First-principles data

CeSiO₄ (cerium(IV) orthosilicate) (I4₁/amd), (110) slab, thickness t = 9.9 Å | TM (remark: doubtful: it includes the strain energy of another functional's geometry) | specific surface energy: 1.11 J m⁻²
Ti2TaVO8 (Imm2) | r2SCAN | average volume per atom: 10.7 A^3/atom
Be1 N2 O1 Sr3 (P4/mmm), (110) slab, thickness t = 5.3 Å | HSE06 | specific surface energy: 0.53 J m⁻²
BeO (beryllium monoxide) (F4̄3m), N substituting for O, substituted fraction x = 1/27 | SCAN+rVV10 | total spin moment ms of the cell: 1 μ_B | largest single-site spin moment (m_max): 0.469 μ_B
orthorhombic beryllium silicon nitride, B substituting for Be, substituted fraction x = 1/8 | r2SCAN | unit-cell parameter a: 4.938 Å | unit-cell parameter b: 5.699 Å | unit-cell edge length c: 4.682 Å | average nearest-neighbor distance at the 4-coordinate dopant site: 1.628 Å | volumetric strain based on volume per atom: -1.201 %
Ir1 Rh1 Si1 Zn1 (F4̄3m) | r2SCAN+D3(BJ)+SOC | enthalpy of formation: -0.59 eV per atom
N2 Si1 Sn1 (Ima2) | PBEsol | electron effective mass: 0.31 m0
Mo7 Nb1 (R3̄m), neutral Nb-on-Mo antisite defect (site 1 of 3), periodic cell with 32 atoms | vdW-DF-C09 | near-Fermi-level density of states (DOS, window half-width ≈ 0.4 eV): 0.542 states/eV per atom
Al1 V15 (Pm3̄m), neutral vacancy on the vanadium sublattice (site 1 of 4), periodic cell with 32 atoms | r2SCAN | near-Fermi-level density of states (DOS, window half-width ≈ 0.4 eV): 1.368 states/eV per atom
Co1 Cu1 Ni1 Ti1 (P4mm), (110) slab, thickness t = 8.4 Å | PBEsol | magnetization M: 0.09 μ_B/atom
CaCuAl (Pnma), (100) surface, 14.0 Å film | r2SCAN+D3(BJ)-ATM | E_vac − EF: 3.92 eV
O8 Ti3 V1 (C222) | PBEsol | enthalpy of formation: -2.96 eV per atom